Computed values

We ran r²SCAN on Pt1 Rh1 Ru2 in P4mm and found that its electrons per atom (filled shells, Ru 4d) is 7.1, its band centre from the Fermi level (filled shells, Ru 4d) is -3.20 eV, its electrons per atom (filled shells, Rh 4d) is 8.2, its band centre from the Fermi level (filled shells, Rh 4d) is -2.92 eV, its electrons per atom (filled shells, Pt 5d) is 8.9 and its band centre from the Fermi level (filled shells, Pt 5d) is -3.96 eV.

When Ga1 Pt3 Sn4 Y2 in P-4m2 is calculated with r²SCAN, the electrons per atom (filled shells, Y 4d) is 2.0, the band centre from the Fermi level (filled shells, Y 4d) is -2.48 eV, the electrons per atom (filled shells, Pt 5d) is 9.1, the band centre from the Fermi level (filled shells, Pt 5d) is -3.75 eV, the electrons per atom (filled shells, Ga 4s) is 1.1 and the band centre from the Fermi level (filled shells, Ga 4s) is -7.28 eV.

When Pd1 Pt7 Si2 in I4/mmm is calculated with r²SCAN, the electrons per atom (filled shells, Pd 4d) is 9.2, the band centre from the Fermi level (filled shells, Pd 4d) is -2.57 eV, the electrons per atom (filled shells, Pt 5d) is 9.0, the band centre from the Fermi level (filled shells, Pt 5d) is -3.60 eV, the electrons per atom (filled shells, Si 3p) is 2.7 and the band centre from the Fermi level (filled shells, Si 3p) is -5.65 eV.

When Fe4 Ge1 Ni2 Si1 in P-4m2 is calculated with r²SCAN, the electrons per atom (filled shells, Ge 4p) is 3.4, the band centre from the Fermi level (filled shells, Ge 4p) is -4.93 eV, the electrons per atom (filled shells, Si 3p) is 3.3 and the band centre from the Fermi level (filled shells, Si 3p) is -4.94 eV.